compound	space group	case	theory	computed E_gap [eV]
La4GeAsSe2	Imma	Imma order with 62% unlike pairs	PBEsol	0.00
In3GaBSb5	R3m	-3% strain along [0001], no Poisson relaxation	r²SCAN	0.00